DFT results

Al6P2As3Sb [Cm] by PET-MAD-S 1.6 (machine-learned potential) => volume 23.1 Å³/atom
Janus SnSSe [P3m1], +1% biaxial strain in the (0001) plane, other dimensions held by PBE+D3(BJ) => mean distance to the nearest neighbour 2.655 Å, shortest distance from Sn to its first shell of neighbours 2.628 Å, longest distance from Sn to its first shell of neighbours 2.710 Å
AlAg [P-6m2, hexagonal], biaxially strained by +1.6% in the (0001) plane by PET-MAD-S 1.6 (machine-learned potential) (remark: without LO-TO splitting) => highest zone-center phonon 239 cm-1
SnSe2 (tin diselenide), 2D slab by PBEsol => mean in-plane Young's modulus of the sheet 61.02 N/m
CsNbF6 (cesium hexafluoroniobate) [R-3, rhombohedral] by PBEsol (remark: without LO-TO splitting) => highest zone-center phonon 656 cm-1
FeSe (iron selenide), 2D slab by WC (remark: doubtful) => density of states within about 0.2 eV of the Fermi level 0.697 states/eV per atom
InAg [P-6m2, hexagonal], [11-20] axis strained uniaxially by +2.25% by PET-MAD-S 1.6 (machine-learned potential) (remark: without LO-TO splitting) => highest zone-center phonon 144 cm-1
Al6TaTi [C2/m, monoclinic] by PET-OMat-S (machine-learned potential) => formation energy -0.36 eV/atom
alpha-zirconium, +1.12% shear deformation between [0001] and [1-100] by EAM (force field) (remark: without LO-TO splitting) => highest zone-center phonon 169 cm-1
rutile germanium dioxide, under an applied pressure of 12 GPa by TPSS => lowest optical phonon at the zone centre (negative if imaginary) 114.2 cm⁻¹
LiNi [Pm-3m] by r2SCAN (remark: doubtful: it includes the strain energy of another functional's geometry) => formation energy 0.27 eV/atom
CuNi [I41/amd, tetragonal] by PBE => lattice constant a 3.582 Å, lattice constant c 7.081 Å, density 8.938 g/cm³, mean distance to the nearest neighbour 2.518 Å